Calculated properties

Within RPBE//rev-vdW-DF2, an adlayer of CO on Si-terminated CoSi2(111) (1.12 nm² cell) (remark: not checked against measurements; at best metastable in rev-vdW-DF2; a forced packing, past saturation) is found to have a mean adsorption energy per adsorbate (negative if bound) (13.5 per nm²) of -0.01 eV.
Within DFT (PBEsol), Sr-doped rutile TiO2 with 1 Sr replacing Ti and 1 O vacancy per 8 formula units (space group Cm, lowest-energy configuration sampled, fully relaxed at zero pressure, a ≤ b in the parent rutile frame) (remark: not checked against measurements; undoped rutile TiO2 comes out much too soft; includes local shifts around the defects) is found to have a mean polar displacement of Ti along a of 0.014 Å, a mean polar displacement of Ti along b of 0.014 Å, a mean polar displacement of Ti along c of 0.011 Å and an ionic polarization from formal charges of 3.4 μC/cm².
Within PBE0-D3(BJ)//ωB97X-D3(BJ), the electron-attachment-induced fragmentation of vapor-phase SnHF into SnF⁻ and neutral H (remark: not checked against measurements) is found to have a thermochemical threshold energy at 0 K of 1.30 eV.
Cu in Fm-3m (compression ∥ [110], all other σij = 0) was studied in DFT (r2SCAN) (remark: past the first instability in r2SCAN), where its true compressive stress (at 20% compressive strain) equals 135.3 GPa, its true compressive stress (at 22% compressive strain) equals 170.4 GPa, its true compressive stress (at 24% compressive strain) equals 213.1 GPa, its true compressive stress (at 26% compressive strain) equals 264.1 GPa, its true compressive stress (at 28% compressive strain) equals 325.1 GPa and its true compressive stress (at 30% compressive strain) equals 397.2 GPa.